Simulation summary

1. Ag₂Mg₃La (P6/mmm): r²SCAN La-5d N(EF) per eV per La atom 1.61, La-4f N(EF) per eV per La atom 0.15, Ag-4d N(EF) per eV per Ag atom 0.038
2. Pt₆FeY (P4/mmm): r²SCAN Y-4d N(EF) per eV per Y atom 0.21, Fe-3d N(EF) per eV per Fe atom 0.25, Pt-5d N(EF) per eV per Pt atom 0.65
3. AlHfSc₆ (P4/mmm): r²SCAN Sc-3d N(EF) per eV per Sc atom 0.95, Hf-5d N(EF) per eV per Hf atom 1.09, Al-3p N(EF) per eV per Al atom 0.25
4. PtFe₂Mo (I4̄m2): r²SCAN Mo-4d N(EF) per eV per Mo atom 0.90, Fe-3d N(EF) per eV per Fe atom 0.65, Pt-5d N(EF) per eV per Pt atom 0.19
5. Am₂CeO₆ (P3̄m1): r²SCAN Ce-5d N(EF) per eV per Ce atom 0.024, Ce-4f N(EF) per eV per Ce atom 0.15, Am-6d N(EF) per eV per Am atom 0.039, Am-5f N(EF) per eV per Am atom 1.73, O-2p N(EF) per eV per O atom 0.23
6. Sc2IrPd (P4/mmm): r²SCAN Sc-3d N(EF) per eV per Sc atom 0.42, Ir-5d N(EF) per eV per Ir atom 0.27, Pd-4d N(EF) per eV per Pd atom 0.18
7. GaRh₂Sr₃ (Pnma): r²SCAN Sr-4d N(EF) per eV per Sr atom 0.41, Rh-4d N(EF) per eV per Rh atom 0.39, Ga-4s N(EF) per eV per Ga atom 0.087, Ga-4p N(EF) per eV per Ga atom 0.42
8. NiCo₃ (Pmm2): r²SCAN Co-3d N(EF) per eV per Co atom 0.74, Ni-3d N(EF) per eV per Ni atom 0.59
9. GaRhCaGe₂ (I4̄m2): r²SCAN Ca-3d N(EF) per eV per Ca atom 0.25, Rh-4d N(EF) per eV per Rh atom 0.58, Ga-4s N(EF) per eV per Ga atom 0.022, Ga-4p N(EF) per eV per Ga atom 0.097, Ge-4s N(EF) per eV per Ge atom 0.023, Ge-4p N(EF) per eV per Ge atom 0.24
10. NiFeCr (I4mm): r²SCAN Cr-3d N(EF) per eV per Cr atom 0.36, Fe-3d N(EF) per eV per Fe atom 0.045, Ni-3d N(EF) per eV per Ni atom 0.49
11. CrW₅Ta₆ (Immm): r²SCAN Ta-5d N(EF) per eV per Ta atom 0.39, W-5d N(EF) per eV per W atom 0.51, Cr-3d N(EF) per eV per Cr atom 0.71
12. MgAgAl4 (C2/m): r²SCAN Ag-4d N(EF) per eV per Ag atom 0.066, Al-3p N(EF) per eV per Al atom 0.29